Computed values

With PET-OMat-S (machine-learned potential), we obtain for Hg$_{5}$CdS$_{6}$ (space group Pm, #6) (remark: without LO-TO splitting) a highest-frequency Γ mode without LO–TO splitting of 268 1/cm. Calculations on WSrO$_{2}$Se (space group P4/mmm, #123) with LDA (remark: without LO-TO splitting) yield a highest-frequency Γ mode without LO–TO splitting of 550 1/cm. With GFN1-xTB (tight binding), we obtain for GeTi3O8 (space group P312) (-1.5% uniaxial strain along [0001]) (remark: without LO-TO splitting) a highest-frequency Γ mode without LO–TO splitting of 905 1/cm. Calculations on Be (beryllium) (space group P6$_{3}$/mmc, #194) with PET-OMAD-S (machine-learned potential) (remark: without LO-TO splitting) yield a highest-frequency Γ mode without LO–TO splitting of 701 1/cm. With MACE-MPA-0 (machine-learned potential), we obtain for Co$_{6}$NiMn (space group P4/mmm, #123) (remark: without LO-TO splitting) a highest-frequency Γ mode without LO–TO splitting of 228 1/cm. With CHGNet 0.3.0 (machine-learned potential), we obtain for YVO3 (space group Imma) (remark: without LO-TO splitting) a highest-frequency Γ mode without LO–TO splitting of 707 1/cm. Calculations on GaInN$_{2}$ (space group P3m1, #156) (biaxially strained by -2% in the (0001) plane) with SevenNet-l3i5 (machine-learned potential) (remark: without LO-TO splitting) yield a highest-frequency Γ mode without LO–TO splitting of 618 1/cm. With PW91, we obtain for ZnCdSe$_{2}$ (space group P3m1, #156) (external pressure of 4 GPa) (remark: without LO-TO splitting) a highest-frequency Γ mode without LO–TO splitting of 233 1/cm. Calculations on Au5HCl4 (space group I4/mmm) (on the lattice of Au5HBr4) with rVV10 (remark: without LO-TO splitting) yield a highest-frequency Γ mode without LO–TO splitting of 183 1/cm. Calculations on TiAsCl (space group P3m1, #156) (biaxially strained by +2% in the (0001) plane) with optB88-vdW (remark: without LO-TO splitting) yield a highest-frequency Γ mode without LO–TO splitting of 307 1/cm. Calculations on AlCa$_{3}$ (space group Fm-3m, #225) with LDA (remark: without LO-TO splitting) yield a highest-frequency Γ mode without LO–TO splitting of 201 1/cm. With PBE, we obtain for CdCaAg$_{4}$La$_{2}$ (space group P4/mmm, #123) (remark: without LO-TO splitting) a highest-frequency Γ mode without LO–TO splitting of 167 1/cm.